First-principles data

[DFT-HSE06] carbon vacancy close to the interface between a SiO2 overlayer and 4H-SiC(1-100), 1.2 Å into the 4H-SiC from interface 2, at a site bonded to 4 Si, Fermi level at the VBM of 4H-SiC, against graphite (remark: one site in one model; not converged with the cell's size; not checked against measurements): formation energy for a defect charge of +2 = 1.74 eV